First-principles data

Formula	Space group	Case	Theory	Result
wurtzite-stannite Cu$_2$CdSiS$_4$	-	-	r2SCAN+rVV10	magnetic moment per atom 0.00 Bohr magnetons per atom
Hf3Cu2Ga4	Cm	-	r²SCAN	magnetic moment per atom 0.00 Bohr magnetons per atom
CrAl$_3$	I4/mmm, #139	-	r²SCAN	bulk modulus 101 GPa
HfTi$_3$	P6/mmm, #191	spin polarisation off	r²SCAN	average volume per atom 18.4 Å³/atom